Computed values

When InTe (P6₃/mmc, #194) is calculated with r²SCAN+rVV10, the theoretical bandgap in the monolayer limit is 1.97 eV, the theoretical minimum vertical band gap of the free-standing layer is 2.08 eV and the theoretical SOC-included band gap Eg of the monolayer is 1.81 eV.